Calculated properties

| Formula | Functional | Remark | Result |
|---|---|---|---|
| monoclinic Co2Al9(001) on top of tetragonal GeO2(100) | r2SCAN+rVV10 | - | shortest distance across the interface 1.74 Å; interface dipole Δ -1.65 eV |
| Fm-3m Au(111) on I4/mmm Ba2ZrO4(001), fit 2 | r2SCAN+rVV10 with HSE06 band edges | this method failed a lab check: a barrier's change between two metals on one substrate | Ec − EF at the interface 2.88 eV; EF − Ev at the interface 1.73 eV |
| cubic Au(100) on top of tetragonal Ag2ZnSnS4(001) | r2SCAN+rVV10 | - | shortest distance across the interface 2.44 Å; interface dipole Δ 0.306 eV |
| cubic Ar(100) deposited on cubic Si(100), fit 2 | r2SCAN+rVV10 with HSE06 band edges | - | valence band lineup (Ar measured from Si) -5.77 eV; conduction band lineup (Ar measured from Si) 3.53 eV |
| hexagonal ZnO(11-20) on top of orthorhombic BaI2(100) | r2SCAN+rVV10 | - | work of separation 0.493 J/m^2; shortest distance across the interface 2.65 Å; interface dipole Δ -0.331 eV |
| Fd-3m Si(110) on I-42d CuGaS2(103), fit 4 | r2SCAN+rVV10 with HSE06 band edges | - | valence band lineup (Si measured from CuGaS2) 0.595 eV; conduction band lineup (Si measured from CuGaS2) -0.473 eV |
| cubic ThRh3(100) on top of tetragonal MoO2(100), fit 2 | r2SCAN+rVV10 | - | shortest distance across the interface 2.13 Å |
| TiSi2(111) (Fddd)/tetragonal Ca4Bi2O(001) interface | r2SCAN+rVV10 with HSE06 band edges | this method failed a lab check: a barrier's change between two metals on one substrate | Ec − EF at the interface 0.966 eV; EF − Ev at the interface -0.0430 eV |